First-principles data

HSE06 hybrid DFT predicts that KGaH4P4O14 in P-1 has a calculated band gap of 7.48 eV.
r2SCAN+U predicts that triclinic O6 U1 V2 in No. 2 has a calculated band gap of 0.24 eV.
HSE06 hybrid DFT gives K2PtTe2 in Immm a calculated band gap of 1.53 eV.
HSE06 hybrid DFT gives monoclinic O14 S4 Te1 in No. 14 a calculated band gap of 5.17 eV.
DFT (PBEsol) gives L12 YPd3 a calculated band gap of 0.00 eV. Experimentally, it has a band gap of 0 eV (a metal, no gap).
HSE06 hybrid DFT predicts that monoclinic Al1 Cs1 S3 in No. 14 has a calculated band gap of 3.72 eV.
r2SCAN meta-GGA gives orthorhombic Os2 Ta3 in No. 35 a calculated band gap of 0.00 eV.
r2SCAN meta-GGA predicts that hexagonal Co5 Y1 in No. 191 has a calculated band gap of 0.00 eV.